PBE0-D3(BJ)/SMD//B3LYP-D4 gives the aqueous cleavage of the Ge-Ge bond of GeH(GeH3)(OH)-GeH3 (a cluster model of germanium) by OH⁻ with N(CH3)4⁺ (3 further explicit waters, etchant at 1 mol/L, its parts already together, associative path) (remark: this method missed its lab check) a reactant-complex free energy at 25 °C, referenced to the free reactants of 3.4 kJ/mol, a Gibbs free energy of the first transition state (Ge-O bond formation and H transfer) relative to the separated reactants at 25 °C of 34.5 kJ/mol, a ΔG for forming the first intermediate, an adduct, from the separate reactants at 25 °C of 27.2 kJ/mol, a Gibbs free energy of the second intermediate (bond cleaved, new group on the central atom) relative to the separated reactants at 25 °C of 48.4 kJ/mol, a G(TS3, H transfer) − G(isolated reactants) at 25 °C of 66.3 kJ/mol and a relative free energy of the product complex (PC) at 25 °C, with the sum of the isolated reactants set to zero of 13.4 kJ/mol. r2SCAN-D4/SMD//B3LYP-D4 predicts that the aqueous AlF₂(H₂O)-NHAl(OH)₂(H₂O) + OH⁻ reaction (Al–N cleavage, AlN cluster model) (3 further explicit waters, etchant at 1 mol/L, hydrolysis) (remark: this method missed its lab check; includes the metal's uptake of water; the metal may hold too few waters; forms with a further bridge, which can be much lower, were left out) has a reactant-complex free energy at 25 °C, referenced to the free reactants of -58.1 kJ/mol, a Gibbs free energy of activation for Al–N bond cleavage at 25 °C relative to the separated reactants of -18.9 kJ/mol and a relative free energy of the product complex (PC) at 25 °C, with the sum of the isolated reactants set to zero of -96.3 kJ/mol.